At the rev-vdW-DF2 level, adsorbed CHCHCHC on the silicon-terminated (210) surface of HfSi (indexed with b < c < a) shows a shortest bond from adsorbate C to surface Hf of 2.08 Å, a shortest bond from adsorbate C to surface Si of 1.90 Å, a shortest bond from adsorbate H to surface Hf of 2.25 Å, a longest C-C bond length within the adsorbate of 1.43 Å and a longest C-H bond length within the adsorbate of 1.12 Å. At the r²SCAN+rVV10 level, hydroxylated monoclinic HfO2(-111) (2.3 terminal OH and 2.3 bridging OH per nm²) with adsorbed Mo(C6H6)2 (coverage 0.76 per nm², intact) shows a shortest bond from adsorbate C to surface Hf of 2.93 Å, a largest change in Mo-C bond length on adsorption of -0.023 Å and a largest change in C-C bond length on adsorption of 0.010 Å. According to rev-vdW-DF2, CH2NCH/HfN(100) with mixed Hf/N termination (remark: the program warned about an electronic state) has a shortest bond from adsorbate C to surface Hf of 2.34 Å, a shortest bond from adsorbate N to surface Hf of 2.28 Å, a longest C-H bond length within the adsorbate of 1.12 Å and a longest C-N bond length within the adsorbate of 1.44 Å.